Calculations on an added V atom in a-Ni₆₀Nb₄₀ (starting positions at the largest voids, after relaxation, mean over sites) with r2SCAN meta-GGA (remark: a learned potential made the glass) yield a Bader charge of V at the transition state of the easiest hop of 0.66 e, an atomic volume of V from Bader analysis, saddle point of the easiest hop of 11.3 Å³, a magnetic moment of V at the saddle point of the lowest-barrier hop of 0.6 μB and a distance from V to its nearest atom at the easiest hop's saddle of 2.25 Å.
With r2SCAN meta-GGA, we obtain for an added V atom in a-W₃₉Si₂₃N₃₈ (starting positions at the largest voids, after relaxation, mean over sites) (remark: a learned potential made the glass) a Bader charge of V at rest of 1.31 e, a volume of the Bader basin of V at its resting site of 10.2 Å³, a magnetic moment of V at its equilibrium site of 1.40 μB and a shortest interatomic distance from V after relaxation of 2.01 Å.